DFT results

At the DFT (PBEsol) level, Na$_{3}$AuH$_{4}$O$_{4}$ (Cm) shows a theoretical smallest direct gap of 0.166 eV.